Task: estimate the DFT-r2SCAN result for the (110) surface plane of Rb₂PtH₆ (space group Fm-3m, #225) (t_film = 11.9 Å).
Answer: computed lowest direct band-gap energy E_dir 4.349 eV

Q: What does HISS give for the (11-20) surface of AcScTeO6 (space group P312) (5.4 Å film)?
A: The computed lowest direct band-gap energy E_dir is 4.866 eV.